First-principles data

aqueous [Co(H2PO2)(H2O)5]⁺, octahedral, quartet, ligand bound by 1 O; ligand, in any protonation state: hypophosphite | B3LYP-D4/C-PCM with no outer waters | maximum harmonic vibrational wavenumber 3829 cm^-1
Ru(C₇H₆N₂)(H₂O)₅³⁺ (aq), octahedral, doublet, ligand bound by 1 ring N, protonated at ring N; ligand, in any protonation state: benzimidazole | B3LYP-D4/C-PCM with no outer waters | maximum harmonic vibrational wavenumber 3790 cm^-1